First-principles data

Calculations on MgCd$_{2}$BeS$_{4}$ (No. 7) with HSE06 hybrid DFT yield a calculated band gap of 3.41 eV.